At the HSE06 hybrid DFT level, the (11-20) surface plane of NiCoRu$_{2}$ (#187) (3.9-Å-thick slab) shows a calculated energy band gap of 0.00 eV. At the HSE06 hybrid DFT level, Y at the Zr position (Y$_\text{Zr}$) in BiGaZr$_{6}$ (#200) (1 out of 24) shows a substitutional energy of 0.27 eV. According to DFT (PBEsol), Pd at the Ru position (Pd$_\text{Ru}$) in Al$_{5}$Rh$_{4}$Ru (#123) (1 out of 4) has an average DOS within approximately ±0.4 eV of the Fermi level of 0.240 states/eV per atom. At the r2SCAN meta-GGA level, a neutral O interstitial defect (O$_\text{i}$) in Cd$_{3}$S$_{2}$Se (#71) (30-site supercell) shows a maximum atomic displacement in the host lattice of 0.700 Å. At the DFT (PBEsol) level, AuYSi (#186) shows an average DOS within approximately ±0.4 eV of the Fermi level of 0.462 states/eV per atom. At the HSEsol level, the (100) surface of In2GaAl2Sb5 (I-4m2) (6.7 Å film) shows a calculated energy band gap of 0.54 eV. According to r2SCAN meta-GGA, VTa$_{4}$S$_{8}$ (#8) has a net magnetic moment μ of 0.23 μB/atom. At the DFT (PBEsol) level, a neutral Rh vacancy (next to 10 Rh and 2 Ru) in RuRh7 (Fm-3m) (32-atom cell) shows an average DOS within approximately ±0.4 eV of the Fermi level of 1.315 states/eV per atom.